DFT results

tetragonal Y2Mg3Ge3O12 (space group I41/acd, no. 142), pair: Mg Y; a learned potential, in random cells that it relaxed and DFT didn't; chemical ordering energy from an ML potential on its own optimized structures, without DFT reoptimization: 69 meV atom⁻¹
KTiTaO5 (space group Pnma), pair: Ta Ti; a learned potential, in random cells that it relaxed and DFT didn't; chemical ordering energy from an ML potential on its own optimized structures, without DFT reoptimization: 15 meV atom⁻¹
orthorhombic Ti3Ru6AlSi2 (space group Immm, no. 71), pair: Al Si; a learned potential, in random cells that it relaxed and DFT didn't; chemical ordering energy from an ML potential on its own optimized structures, without DFT reoptimization: 1 meV atom⁻¹
tetragonal Sc2FeCo5B2 (space group P4/mbm, no. 127), pair: Fe Sc; a learned potential, in random cells that it relaxed and DFT didn't; chemical ordering energy from an ML potential on its own optimized structures, without DFT reoptimization: 85 meV atom⁻¹